Calculated properties

When the reaction As (adatom) + Si (top layer) → As (top layer) + Si (adatom) (an adatom's exchange into the top layer) on bare Si0.75Ge0.25(001)-2×1 surface, epitaxially strained to silicon (−1.0%) (2.36 nm² surface cell) is calculated with transition-state theory on rev-vdW-DF2//r²SCAN+rVV10 (remark: not checked against measurements; a bare dimer is flat rather than buckled in some state; one random arrangement of the alloy), the log10 of the rate constant in s⁻¹ at 400 °C is 4.3, the log10 of the rate constant in s⁻¹ at 600 °C is 6.3, the log10 of the rate constant in s⁻¹ at 800 °C is 7.6 and the log10 of the rate constant in s⁻¹ at 1000 °C is 8.5.

When the reaction O-Mo(NtBu)2(NMe2)* + H2S → O-Mo(NtBu)2(SH)* + HNMe2 (co-reactant's ligand exchange; following O-H* + Mo(NtBu)2(NMe2)2 → O-Mo(NtBu)2(NMe2)* + HNMe2; the grafted Mo is bonded to one O of the surface) on α-cristobalite SiO2(101) surface with a single-silanol density of 4.9 nm⁻² (1.63 nm² surface cell) is calculated with transition-state theory on r²SCAN+rVV10 (remark: this method missed its lab check on barriers; the products lie above the transition state), the log10 of the rate coefficient in s⁻¹ for the barrier crossing out of an intermediate at 300 °C is 6.8 and the log10 of the rate coefficient in s⁻¹ for the barrier crossing out of an intermediate at 400 °C is 7.5.

When the reaction GeH3* + H* → GeH2* + H2(g) (elimination from an adsorbed fragment; the group's H leaves with the other site's H) at neighbouring atoms of two dimers in one row (Si-GeH3 and Si-H) on 2×1-reconstructed Si(001), otherwise H-terminated (2.36 nm² surface cell) is calculated with transition-state theory on ωB97M-V//r²SCAN+rVV10 (remark: not checked against measurements), the log10 of the rate constant in s⁻¹ at 400 °C is -9.8, the log10 of the rate constant in s⁻¹ at 600 °C is -4.5, the log10 of the rate constant in s⁻¹ at 800 °C is -1.2 and the log10 of the rate constant in s⁻¹ at 1000 °C is 1.1.

We ran transition-state theory on HSE06-D3(BJ)//r²SCAN+rVV10 with a ωB97M-V cluster correction on the reaction I* + H* → HI(g) (recombinative desorption) at two bonded surface atoms (Ge-I and Ge-H) on H-terminated Si(110) except at the reaction site (1.25 nm² surface cell) (remark: r2SCAN+rVV10 missed its lab check on barriers; the products lie above the transition state) and found that its log10 of the rate constant in s⁻¹ at 400 °C is -2.3, its log10 of the rate constant in s⁻¹ at 600 °C is 1.3, its log10 of the rate constant in s⁻¹ at 800 °C is 3.6 and its log10 of the rate constant in s⁻¹ at 1000 °C is 5.2.

We ran transition-state theory on HSE06-D3(BJ)//r²SCAN+rVV10 on the reaction N-SiH2I* + NH3 → N-SiH2(NH2)* + HI (co-reactant's ligand exchange; following N-H* + SiH2I2 → N-SiH2I* + HI; the grafted Si is bonded to one NH of the surface) on β-Si3N4(0001) with mixed NH2 (6.0 per nm²) and NH (6.0 per nm²) termination (1.50 nm² surface cell) (remark: r2SCAN+rVV10 missed its lab check on barriers; the products lie above the transition state) and found that its log10 k (s⁻¹) for barrier crossing from the adsorbed state, 300 °C is 7.5 and its log10 k (s⁻¹) for barrier crossing from the adsorbed state, 400 °C is 8.1.

We ran transition-state theory on r²SCAN+rVV10 on the reaction O-H* + O-SiH2Cl* → (O)2SiH2* + HCl (later ligand exchange; following O-H* + SiH2Cl2 → O-SiH2Cl* + HCl; the grafted Si is bonded to one O of the surface) on (0001)-oriented α-Al2O3 with a hydroxylated surface, 15.3 bridge-bonded OH per nm² (1.37 nm² surface cell) (remark: this method missed its lab check on barriers; the products lie above the transition state) and found that its log10 of the rate constant in s⁻¹ at 100 °C is 5.6, its log10 of the rate constant in s⁻¹ at 200 °C is 7.0, its log10 of the rate constant in s⁻¹ at 300 °C is 7.9 and its log10 of the rate constant in s⁻¹ at 400 °C is 8.5.

When the reaction N-H* + N-AlCl2* → (N)2AlCl* + HCl (later ligand exchange; following N-H* + AlCl3 → N-AlCl2* + HCl; the grafted Al is bonded to one N and two NH2 of the surface) on AlN(10-10) with Al-NH2 and N-H surface groups, one on each top Al and N atom (0.93 nm² surface cell) is calculated with transition-state theory on r²SCAN+rVV10 (remark: this method missed its lab check on barriers; may be largely strain; other bonds change too; the products lie above the transition state; the saddle may be that of another motion), the log10 of the rate constant in s⁻¹ at 100 °C is -12.9, the log10 of the rate constant in s⁻¹ at 200 °C is -7.3, the log10 of the rate constant in s⁻¹ at 300 °C is -3.7 and the log10 of the rate constant in s⁻¹ at 400 °C is -1.2.